First-principles data

Calculations on Si, doped with 10^20.04 cm⁻³ Ga, grown at 850 °C with VASP (PBEsol with hybrid band edges) (remark: in holes, at the solubility limit) yield a log10 of the doping limit per cubic centimeter of 19.35.
Calculations on CuGaS2 with Be impurities at 10^19.3 cm⁻³, obtained under growth conditions of T = 925 °C, anion share 1 and Cu share 1 with our DFT code (r²SCAN) (remark: in holes, at the solubility limit) yield a log10 of the doping limit per cubic centimeter of 21.18.
Calculations on germanium–silicon with 50% silicon content, grown at 820 °C and doped with gallium to 10^19.5 atoms/cm³ with our DFT code (r²SCAN) (remark: in holes, at the solubility limit) yield a log10 of the doping limit per cubic centimeter of 20.62.
With our DFT code (r²SCAN), we obtain for Al-doped 4H-SiC (10^18.95 cm⁻³) grown at 1900 °C with an anion share of 1 (remark: in holes, at the solubility limit) a log10 of the doping limit per cubic centimeter of 20.37.
With our DFT code (r²SCAN), we obtain for GaSb doped to 10^19.38 cm⁻³ with zinc, grown at 400 °C in 10^−1 bar of hydrogen with the anion chemical potential a fraction 1 of the way from the anion-poor to the anion-rich limit, and subsequently annealed at 400 °C (remark: in holes, at the solubility limit) a log10 of the doping limit per cubic centimeter of 20.63.
Calculations on AlSb-based alloy (GaSb fraction: 32%, dopant: Cd, doping level: 10^20/cm³, growth temp.: 400 °C, anion share: 0.65) with VASP (PBEsol with hybrid band edges) (remark: in holes, at the solubility limit) yield a log10 of the doping limit per cubic centimeter of 18.34.
With our DFT code (r²SCAN), we obtain for SnSe doped to 10^19 cm⁻³ with potassium, grown at 400 °C in 10^−2.5 bar of hydrogen with the anion chemical potential a fraction 1 of the way from the anion-poor to the anion-rich limit, and subsequently annealed at 275 °C (remark: in holes, at the solubility limit) a log10 of the doping limit per cubic centimeter of 19.74.
Calculations on SnO:Na (N_Na = 10^19.05 cm⁻³, T_growth = 545 °C, anion share = 1) with our DFT code (r²SCAN) (remark: in holes, at the solubility limit) yield a log10 of the doping limit per cubic centimeter of 19.89.